At the r²SCAN level, La$_{5}$Zn$_{2}$Sn$_{5}$ intermetallic (C2/m, monoclinic) shows a field gradient Vzz (Zn) of 3.75 ×10²¹ V/m², a field gradient's asymmetry (Zn) of 0.12, a quadrupole coupling size (Zn) of 11.1 MHz and a highest NQR line (Zn) of 3.31 MHz.

At the r²SCAN level, BaSr$_{2}$Mg$_{2}$In$_{2}$ intermetallic (R$\bar{3}$m, rhombohedral) shows a field gradient Vzz (Ba) of -1.46 ×10²¹ V/m², a field gradient's asymmetry (Ba) of 0.00, a quadrupole coupling size (Ba) of 8.34 MHz, a highest NQR line (Ba) of 4.17 MHz, a field gradient Vzz (Sr) of 1.58 ×10²¹ V/m² and a field gradient's asymmetry (Sr) of 0.00.

According to r2SCAN+rVV10, Y3Bi2S (P-3m1) has a field gradient Vzz (Bi) of 4.27 ×10²¹ V/m², a field gradient's asymmetry (Bi) of 0.00, a quadrupole coupling size (Bi) of 43.6 MHz, a highest NQR line (Bi) of 7.26 MHz, a field gradient Vzz (S) of -2.85 ×10²¹ V/m² and a field gradient's asymmetry (S) of 0.00.

At the r²SCAN level, the scandium platinum germanide Sc$_{2}$PtGe$_{2}$ (P4/mbm, tetragonal) shows a field gradient Vzz (Sc) of -2.09 ×10²¹ V/m², a field gradient's asymmetry (Sc) of 0.38, a quadrupole coupling size (Sc) of 11.1 MHz, a highest NQR line (Sc) of 2.34 MHz, a field gradient Vzz (Ge) of -10.0 ×10²¹ V/m² and a field gradient's asymmetry (Ge) of 0.56.

At the r²SCAN level, ZrTi$_{2}$Co intermetallic (Pnma, orthorhombic) shows a field gradient Vzz (Zr) of -5.81 ×10²¹ V/m², a field gradient's asymmetry (Zr) of 0.34, a quadrupole coupling size (Zr) of 24.7 MHz, a highest NQR line (Zr) of 7.26 MHz, a field gradient Vzz (Ti) of 5.49 ×10²¹ V/m² and a field gradient's asymmetry (Ti) of 0.61.

According to r2SCAN+rVV10, the cesium potassium indium bromide CsK$_{2}$InBr$_{6}$ (R3, rhombohedral) has a field gradient Vzz (Cs) of 3.93 ×10²¹ V/m², a field gradient's asymmetry (Cs) of 0.00, a quadrupole coupling size (Cs) of 0.326 MHz, a highest NQR line (Cs) of 0.070 MHz, a field gradient Vzz (In) of -0.40 ×10²¹ V/m² and a field gradient's asymmetry (In) of 0.00.

According to r²SCAN, AuInSn (P42/mmc) has a field gradient Vzz (In) of -2.87 ×10²¹ V/m², a field gradient's asymmetry (In) of 0.00, a quadrupole coupling size (In) of 53.5 MHz, a highest NQR line (In) of 8.92 MHz, a field gradient Vzz (Sn) of 2.01 ×10²¹ V/m² and a field gradient's asymmetry (Sn) of 0.00.

According to r²SCAN, BaNi$_{2}$SbAs (P4/nmm, tetragonal) has a field gradient Vzz (Ba) of -1.17 ×10²¹ V/m², a field gradient's asymmetry (Ba) of 0.00, a quadrupole coupling size (Ba) of 6.65 MHz, a highest NQR line (Ba) of 3.33 MHz, a field gradient Vzz (Sb) of 7.87 ×10²¹ V/m² and a field gradient's asymmetry (Sb) of 0.00.

According to r²SCAN, the titanium indium antimonide Ti$_{5}$InSb$_{2}$ (I4/mcm, tetragonal) has a field gradient Vzz (In) of 3.97 ×10²¹ V/m², a field gradient's asymmetry (In) of 0.00, a quadrupole coupling size (In) of 74.1 MHz, a highest NQR line (In) of 12.4 MHz, a field gradient Vzz (Sb) of 13.0 ×10²¹ V/m² and a field gradient's asymmetry (Sb) of 0.55.

At the r2SCAN+U+rVV10 level, the potassium silver molybdenum chloride KAgMoCl$_{6}$ (P$\bar{3}$1c, trigonal) shows a field gradient Vzz (Mo) of 13.9 ×10²¹ V/m², a field gradient's asymmetry (Mo) of 0.00, a quadrupole coupling size (Mo) of 7.39 MHz, a highest NQR line (Mo) of 2.22 MHz, a field gradient Vzz (Cl) of 11.0 ×10²¹ V/m² and a field gradient's asymmetry (Cl) of 0.61.

At the r2SCAN+U level, Tl$_{2}$PuBr$_{2}$Cl$_{4}$ (C2/m, monoclinic) shows a field gradient Vzz (Tl) of 3.00 ×10²¹ V/m², a field gradient's asymmetry (Tl) of 0.89, a field gradient Vzz (Br) of 8.97 ×10²¹ V/m², a field gradient's asymmetry (Br) of 0.02, a quadrupole coupling size (Br) of 66.9 MHz and a highest NQR line (Br) of 33.5 MHz.

According to r²SCAN, the iron nickel antimonide FeNi$_{12}$Sb$_{3}$ (P4/mmm, tetragonal) has a field gradient Vzz (Fe) of 0.47 ×10²¹ V/m² and a field gradient's asymmetry (Fe) of 0.00.

At the r²SCAN level, TaNbVRu intermetallic (P4mm, tetragonal) shows a field gradient Vzz (Ru) of -4.26 ×10²¹ V/m², a field gradient's asymmetry (Ru) of 0.00, a quadrupole coupling size (Ru) of 47.4 MHz and a highest NQR line (Ru) of 14.2 MHz.

At the r²SCAN level, Sr$_{2}$ScAsO$_{6}$ (Fm$\bar{3}$m, cubic) shows a field gradient Vzz (Sr) of 0.00 ×10²¹ V/m², a field gradient Vzz (Sc) of 0.00 ×10²¹ V/m², a field gradient Vzz (As) of 0.00 ×10²¹ V/m², a field gradient Vzz (O) of 9.62 ×10²¹ V/m², a field gradient's asymmetry (O) of 0.00 and a quadrupole coupling size (O) of 5.96 MHz.

At the r2SCAN+rVV10 level, C$_{4}$H$_{10}$O$_{3}$S (P2$_{1}$/c, monoclinic) shows a field gradient Vzz (S) of -19.6 ×10²¹ V/m², a field gradient's asymmetry (S) of 0.52, a quadrupole coupling size (S) of 32.9 MHz and a highest NQR line (S) of 17.2 MHz.

At the r2SCAN+rVV10 level, RbReH$_{2}$Cl$_{8}$ (P$\bar{1}$, triclinic) shows a field gradient Vzz (Rb) of 4.22 ×10²¹ V/m², a field gradient's asymmetry (Rb) of 0.85, a quadrupole coupling size (Rb) of 13.6 MHz, a highest NQR line (Rb) of 7.59 MHz, a field gradient Vzz (Re) of -17.6 ×10²¹ V/m² and a field gradient's asymmetry (Re) of 0.07.

At the r²SCAN level, the scandium indium oxide Sc$_{4}$In$_{2}$O (I4/mmm, tetragonal) shows a field gradient Vzz (In) of -2.42 ×10²¹ V/m², a field gradient's asymmetry (In) of 0.00, a quadrupole coupling size (In) of 45.1 MHz, a highest NQR line (In) of 7.51 MHz, a field gradient Vzz (O) of 2.91 ×10²¹ V/m² and a field gradient's asymmetry (O) of 0.00.

At the r2SCAN+U level, the chromium protactinium zirconium oxide CrPaZrO$_{6}$ (P$\bar{3}$1c, trigonal) shows a field gradient Vzz (Cr) of 0.82 ×10²¹ V/m², a field gradient's asymmetry (Cr) of 0.00, a quadrupole coupling size (Cr) of 2.99 MHz, a highest NQR line (Cr) of 1.49 MHz, a field gradient Vzz (Zr) of 8.63 ×10²¹ V/m² and a field gradient's asymmetry (Zr) of 0.00.

According to r2SCAN+rVV10, the strontium zinc bismuth antimonide Sr$_{2}$ZnBiSb (P2$_{1}$/m, monoclinic) has a field gradient Vzz (Zn) of -2.80 ×10²¹ V/m², a field gradient's asymmetry (Zn) of 0.00, a quadrupole coupling size (Zn) of 8.27 MHz, a highest NQR line (Zn) of 2.48 MHz, a field gradient Vzz (Bi) of 27.9 ×10²¹ V/m² and a field gradient's asymmetry (Bi) of 0.79.

According to r²SCAN, the nickel gallium boride Ni$_{20}$Ga$_{3}$B$_{6}$ (Fm$\bar{3}$m, cubic) has a field gradient Vzz (B) of 0.31 ×10²¹ V/m², a field gradient's asymmetry (B) of 0.00, a quadrupole coupling size (B) of 0.303 MHz and a highest NQR line (B) of 0.152 MHz.

According to r2SCAN+rVV10, CaPTe$_{3}$ (P2$_{1}$/c, monoclinic) has a field gradient Vzz (Ca) of -1.10 ×10²¹ V/m², a field gradient's asymmetry (Ca) of 0.92, a quadrupole coupling size (Ca) of 1.08 MHz, a highest NQR line (Ca) of 0.211 MHz, a field gradient Vzz (P) of 1.44 ×10²¹ V/m² and a field gradient's asymmetry (P) of 0.17.

At the r2SCAN+rVV10 level, Th6PdSb2 (P-62m) shows a field gradient Vzz (Pd) of 10.6 ×10²¹ V/m², a field gradient's asymmetry (Pd) of 0.00, a quadrupole coupling size (Pd) of 169 MHz, a highest NQR line (Pd) of 50.6 MHz, a field gradient Vzz (Sb) of -1.82 ×10²¹ V/m² and a field gradient's asymmetry (Sb) of 0.00.

At the r²SCAN level, Pt$_{2}$CoAl intermetallic (I4/mmm, tetragonal) shows a field gradient Vzz (Co) of -1.73 ×10²¹ V/m², a field gradient's asymmetry (Co) of 0.00, a quadrupole coupling size (Co) of 17.6 MHz, a highest NQR line (Co) of 3.77 MHz, a field gradient Vzz (Al) of -0.51 ×10²¹ V/m² and a field gradient's asymmetry (Al) of 0.00.

At the r²SCAN level, the barium silver indium germanide BaAgIn$_{2}$Ge (Imm2, orthorhombic) shows a field gradient Vzz (Ba) of 3.06 ×10²¹ V/m², a field gradient's asymmetry (Ba) of 0.03, a quadrupole coupling size (Ba) of 17.5 MHz, a highest NQR line (Ba) of 8.73 MHz, a field gradient Vzz (Ag) of -4.73 ×10²¹ V/m² and a field gradient's asymmetry (Ag) of 0.99.